Calculated properties

With DD-PBE0 on HSE06 geometries, we obtain for an interstitial Zr atom in elemental silicon (charge 0, spin 1, about C3v symmetry, nucleus: Si with 4 Si at 2.33 to 2.35 Å, 4.54 Å from the atom with the most spin, mean of 6 alike) (remark: the ground state is unsure; not fully relaxed; the isotropic part lacks core polarization) an isotropic ²⁹Si hyperfine parameter A_iso of -9.85 MHz and an axial component b of the ²⁹Si hyperfine tensor (A∥ = a + 2b) of -0.12 MHz.
With r2SCAN on HSE06 geometries, we obtain for a Mg-for-Si substitution in beta-trisilicon tetranitride (charge -1, spin 1/2, about Cs symmetry, nucleus: Si with 4 N at 1.73 to 1.74 Å, 3.34 Å from the atom with the most spin, mean of 4 alike) (remark: the isotropic part lacks core polarization) an isotropic ²⁹Si hyperfine parameter A_iso of 3.98 MHz and an axial component b of the ²⁹Si hyperfine tensor (A∥ = a + 2b) of -0.54 MHz.
Calculations on a N-for-O substitution adjacent to a C-for-O substitution in quartz (silicon(IV) oxide) (space group P3₂21) (charge 0, spin 1/2, about C1 symmetry, nucleus: Si with 4 O at 1.61 Å, 4.4 Å from the atom with the most spin) with r2SCAN on HSE06 geometries (remark: the isotropic part lacks core polarization) yield an isotropic ²⁹Si hyperfine parameter A_iso of -8.37 MHz and an axial component b of the ²⁹Si hyperfine tensor (A∥ = a + 2b) of -0.67 MHz.
Calculations on B on C's site next to interstitial F in 4H-SiC (space group P63mc) (4H polytype, charge +1, spin 1/2, on the quasi-cubic site of C, about Cs symmetry, nucleus: Si with 3 C at 1.87 to 1.90 Å and 1 B at 1.92 Å, 1.92 Å from the atom with the most spin, mean of 2 alike) with DD-PBE0 on HSE06 geometries (remark: the isotropic part lacks core polarization) yield an isotropic ²⁹Si hyperfine parameter A_iso of 11.7 MHz and an axial component b of the ²⁹Si hyperfine tensor (A∥ = a + 2b) of -3.05 MHz.